Compound; System; Functional; Remark; Centre of gravity of the oxygen K-edge absorption spectrum over 528–548 eV, with 1 eV broadening and calibration to the measured peak of ZnO, averaged across the 9 sites with 1 In, 1 Ga and 2 Zn as bonded neighbours [eV]; Mean O K-edge absorption centroid energy of the 3 O atoms bonded to 1 In and 2 Zn (window 528–548 eV, broadening 1 eV, energy scale calibrated to the measured peak of ZnO) [eV]; Mean change in the oxygen K-edge X-ray absorption onset energy of the same atom on introducing the defect (64 sites) [eV]; Shift of the O K-edge absorption threshold with respect to the same atom in the absence of the defect, minimum across 64 sites [eV]; Highest value over 64 sites of the oxygen K-edge X-ray absorption onset shift, referenced to the same atom without the defect [eV]; 1σ spread in the O K-edge onset shift across 64 sites [eV]
amorphous InGaZnO4; O atom (of those within 4 Å) whose 1s level changes most at an O vacancy (charge +2); r2SCAN with half a core hole; "such values missed their lab check; a learned potential made the glass; some sites include a lasting rearrangement of the glass"; 538.64; 538.64; -0.09; -1.15; 0.95; 0.38